DFT results

Within GGA-PBEsol, the neutral point defect Ga_As in monoclinic InGa4As2Sb3 (space group Cm, No. 8) (pure-element reservoirs, 30-atom supercell) (remark: doubtful) is found to have a defect formation enthalpy ΔH_f of 1.24 eV.
The neutral point defect Gd_Pd in tetragonal GdPd2O4 (space group I4_1/a, No. 88) (pure-element reservoirs, 28-atom supercell) was studied in HSE06 (remark: doubtful: it includes the strain energy of another functional's geometry), where its defect formation enthalpy ΔH_f equals -6.15 eV.
A neutral W vacancy (site 3 of 3) in VW3Se8 (space group Pmm2) (24-atom cell, from the pure elements) was studied in rev-vdW-DF2, where its defect formation enthalpy ΔH_f equals 4.60 eV.
Within PBEsol+D3(BJ), neutral Pd on the U site in Al3Pd2U (space group P6/mmm, No. 191) (36-site supercell, all Δμ = 0 relative to the elemental phases) (remark: not the ground state) is found to have a defect formation enthalpy ΔH_f of 0.55 eV.
The neutral point defect In_Ga (site 2 of 3) in monoclinic Sc2In3Ga3N8 (space group Cm, No. 8) (pure-element reservoirs, 32-atom supercell) was studied in SevenNet-0 (machine-learned potential), where its defect formation enthalpy ΔH_f equals 0.97 eV.
The neutral point defect Sn_Hf (site 2 of 2) in trigonal Hf2TiSnS8 (space group P3m1, No. 156) (pure-element reservoirs, 36-atom supercell) was studied in r2SCAN+rVV10, where its defect formation enthalpy ΔH_f equals 4.40 eV.
A neutral Rb interstitial in Rb2CaCl2I2 (space group I4/mmm) (35-atom cell, from the pure elements) was studied in HSE06 (remark: doubtful: it includes the strain energy of another functional's geometry), where its defect formation enthalpy ΔH_f equals 1.87 eV.
Within rev-vdW-DF2, a neutral Ge vacancy (site 1 of 2) in Ge2Si3C3 (space group Pm) (32-atom cell, from the pure elements) (remark: doubtful: it includes the strain energy of another functional's geometry) is found to have a defect formation enthalpy ΔH_f of -0.53 eV.
The neutral point defect Va_V (next to 4 C and 2 N) in orthorhombic Hf2V2C3N (space group Pmmm, No. 47) (pure-element reservoirs, 32-atom supercell) was studied in rev-vdW-DF2 (remark: doubtful: it includes the strain energy of another functional's geometry), where its defect formation enthalpy ΔH_f equals 3.79 eV.
The neutral point defect Vac_C (site 2 of 2) in orthorhombic Si2CGe (space group Pmc2_1, No. 26) (pure-element reservoirs, 32-atom supercell) was studied in r2SCAN+SOC (remark: doubtful: it includes the strain energy of another functional's geometry), where its defect formation enthalpy ΔH_f equals 1.00 eV.
Within HSE06, the neutral point defect Pt_Sn in tetragonal TiPt6Sn (space group P4/mmm, No. 123) (pure-element reservoirs, 32-atom supercell) (remark: doubtful: it includes the strain energy of another functional's geometry) is found to have a defect formation enthalpy ΔH_f of 2.03 eV.
A neutral Ti-on-V antisite (site 2 of 2) in TiTaV2O6 (space group R3) (40-atom cell, from the pure elements) was studied in r2SCAN+D3(BJ)-ATM (remark: doubtful), where its defect formation enthalpy ΔH_f equals -1.12 eV.
Within r²SCAN, the neutral point defect Mg_Al in trigonal Mg3RhAl3Si2 (space group P31m, No. 157) (pure-element reservoirs, 54-atom supercell) is found to have a defect formation enthalpy ΔH_f of 0.59 eV.
A neutral Cs vacancy in CsMg2Zn2As3 (space group P-4m2) (32-atom cell, from the pure elements) was studied in AM05 (remark: doubtful: it includes the strain energy of another functional's geometry), where its defect formation enthalpy ΔH_f equals 2.46 eV.
Within PET-OMat-S (machine-learned potential), the neutral point defect Si_Mn in orthorhombic YMnSi (space group Pnma, No. 62) (pure-element reservoirs, 24-atom supercell) is found to have a defect formation enthalpy ΔH_f of -0.32 eV.
Within r²SCAN, the neutral point defect Vac_Ag (12-fold site) in orthorhombic Ti2AgCuAl2 (space group Amm2, No. 38) (pure-element reservoirs, 36-atom supercell) is found to have a defect formation enthalpy ΔH_f of 1.16 eV.